{"formula": "SrRu2GeP", "sg": "I4mm", "case": "Pd substituting for Ru, 1 in 10", "xc": "rev-vdW-DF2", "remark": "doubtful: it includes the strain energy of another functional's geometry", "substitution energy [eV]": -0.3}
{"formula": "YAG (Y3Al5O12)", "sg": "Ia-3d, #230", "case": "Sc(Y) defect, 1-in-12 replacement", "xc": "GGA-PBEsol", "substitution energy [eV]": 0.7}
{"formula": "Au8Ag3Al2", "sg": "Cmmm, #65", "case": "Ge(Al) defect, 1-in-4 replacement", "xc": "r²SCAN", "substitution energy [eV]": 1.4}
{"formula": "CuAuO2", "sg": "I4122, #98", "case": "Ge(Au) defect, 1-in-8 replacement", "xc": "DFT-LDA", "remark": "doubtful: it includes the strain energy of another functional's geometry", "substitution energy [eV]": -2.1}
{"formula": "Sc2Ga2AlN5", "sg": "R3m", "case": "Zr substituting for Sc (site 2 of 2), 1 in 8", "xc": "PET-OMat-S (machine-learned potential)", "substitution energy [eV]": 0.8}
{"formula": "Bi4As2Se3", "sg": "P-3m1, #164", "case": "Sn(As) defect, 1-in-8 replacement", "xc": "r2SCAN+D3(BJ)", "substitution energy [eV]": 1.3}
{"formula": "Y6SbP2S3", "sg": "P-1", "case": "Cl substituting for S (site 2 of 2), 1 in 9", "xc": "PET-OMAD-S (machine-learned potential)", "substitution energy [eV]": 1.1}
{"formula": "SrLaRu2Ge2", "sg": "P4mm", "case": "Zn substituting for Ge (site 1 of 2), 1 in 8", "xc": "HSE", "substitution energy [eV]": 1.5}